{"compound": "ZrMnCoGe", "space_group": "F-43m, cubic", "system": "-3% (001) biaxial strain", "method": "r2SCAN+rVV10", "elastic strain energy [meV atom⁻¹]": 30.47, "mean in-plane stress (negative in compression) [GPa]": -12.46}